Computed values

ordered Ba$_{0.5}$Ca$_{0.5}$PdAl$_{2}$ in Amm2, No. 38 by DFT-r2SCAN => magnitude of e²qQ/h at the Ca site 3.03 MHz, highest NQR transition frequency for Ca 0.597 MHz
ZrTa2Ru2 in Cmcm by DFT-r2SCAN => Fermi-level density of states g(E$_{F}$) in the presence of SOC 0.60 per eV per atom, cohesive energy per atom with spin-orbit coupling (SOC) 6.98 eV per atom
La8CoRh2Pt in P2/m by DFT-r2SCAN => Rh 4d orbital occupancy per atom 8.3, normalized first moment of the occupied Rh 4d projected density of states about E$_{F}$ -2.88 eV, Pt 5d orbital occupancy per atom 8.8, normalized first moment of the occupied Pt 5d projected density of states about E$_{F}$ -3.91 eV
PbGe3S4 in Pm by r²SCAN+rVV10 => effective mass of electrons 0.83 mₑ
Mg$_{4}$Ag$_{3}$Zn$_{2}$ in C2/m, No. 12 by DFT-r2SCAN => minimum Ag–Zn interatomic distance 2.73 angstrom, minimum Mg–Ag interatomic distance 2.79 angstrom
Zr$_{3}$Ir$_{7}$Si$_{4}$ in C2/m, No. 12 by DFT-r2SCAN => DOS at the Fermi level 0.38 per eV per atom
Y$_{2}$RuIr$_{3}$Ga$_{4}$ in P$\bar{4}$m2, No. 115 by DFT-r2SCAN => theoretical band gap including spin-orbit coupling 0.00 eV
La4RuPt in C2/c by DFT-r2SCAN => plasma frequency 2.06 eV, √⟨v_F²⟩ 2.62 ×10⁵ m/s, interconnect figure of merit ρλ 33.2 ×10⁻¹⁶ Ω m², smallest intraband plasma frequency 1.99 eV, largest principal plasma frequency 2.12 eV, ρλ along the most favorable axis 31.2 ×10⁻¹⁶ Ω m²